First-principles data

crystal  system  method  remark  result
Hf0.5Zr0.5O2 with the monoclinic P21/c structure, Er acceptors on 6.25% of the cation sublattice, O-site vacancies (1.56%) providing charge compensation  in-plane lattice fixed to the polar phase's (001) plane at 0% biaxial strain, most stable orientation of this phase, one Hf15Zr15Er2O63 special quasirandom structure  PBEsol  not checked against measurements; 4f levels left out  computed band gap (counting any defect levels) 3.7 eV
α-quartz SiO2(0001) with a geminal silanol surface concentration of 9.7 × 10¹⁴ cm⁻²  C atom (in C11H25HfN3; bonded to 3 H and N; 3.0 Å above the adsorbate-free surface's top heavy atom; one of 5 alike) of reacted HfCp(NMe2)3 (turned into C11H25HfN3 (with H2 from the slab, on O)), adsorbate coverage of 0.70 per nm²  r²SCAN+rVV10  other products may be lower  bond length C-H 1.09 Å; bond length C-N 1.47 Å